DFT results

15R-silicon carbide by DFT-PBE (remark: doubtful: it includes the strain energy of another functional's geometry) => energy of formation -0.3 eV per atom [experiment: formation enthalpy -65.6 kJ/mol (15R, 298 K)]
TlGaTeSe (space group Amm2, #38) by DFT-PBE (remark: doubtful: it includes the strain energy of another functional's geometry) => energy of formation -0.4 eV per atom
ZnCdGe2O6 (space group R3, #146) by DFT (LDA) => energy of formation -1.8 eV per atom
ZrMoN2 (space group P4/mmm, #123) by PW91 (remark: doubtful: it includes the strain energy of another functional's geometry) => energy of formation -0.9 eV per atom
Nd3NiGaS7 (space group P6_3, #173) by DFT-PBE => energy of formation -1.8 eV per atom
LaInV2O8 (space group I-4m2, #119) by DFT-PBEsol => energy of formation -2.5 eV per atom
Ga6P5As (space group R3, #146) by DFT-PBE => energy of formation -0.4 eV per atom
LaYAl2O6 (space group P-3m1, #164) by optB88-vdW => energy of formation -3.5 eV per atom
ScAlN2 (space group P4/mmm) by PW91 => energy of formation -1.4 eV per atom
defect stannite zinc indium selenide (space group I-42m, #121) by DFT-PBE (remark: doubtful: it includes the strain energy of another functional's geometry) => energy of formation -0.6 eV per atom
In2B2PSb3 (space group P3m1, #156) by DFT-PBEsol => energy of formation 0.3 eV per atom
TiWAl2 (space group P4/mmm, #123) by BLYP => energy of formation -0.2 eV per atom
PdNi3F8 (space group R-3, #148) by PBE+U => energy of formation -2.1 eV per atom
SnSiO4 (space group C2) by vdW-DF => energy of formation -2.1 eV per atom
Ga2NP (space group R3m, #160) by DFT (LDA) => energy of formation -0.3 eV per atom
WReS6 (space group P4/m) by DFT-PBEsol => energy of formation -0.2 eV per atom
Mn4TiVO8 (space group P1) by PBE+U => energy of formation -2.4 eV per atom
HfSi3O8 (space group P2, #3) by DFT-PBE => energy of formation -2.7 eV per atom
Sc2InAlN4 (space group I-4m2, #119) by DFT-PBEsol => energy of formation -1.2 eV per atom
tantalum pentoxide (space group C2/m, #12), started as C2/m by SevenNet-l3i5 (machine-learned potential) => energy of formation -2.7 eV per atom [experiment: Ta2O5 (phase not stated): formation enthalpy -2090 kJ/mol (298 K)]
lithium aluminum telluride (space group R3m, #160) by DFT-PBEsol => energy of formation -0.6 eV per atom
NaYZr2O6 (space group Amm2, #38) by DFT-PBE => energy of formation -3.1 eV per atom
GeBi2S2Te2 (space group I-4m2) by r2SCAN+rVV10 => energy of formation -0.1 eV per atom
V3Sb2 (space group R-3m, #166) by DFT-PBE => energy of formation -0.1 eV per atom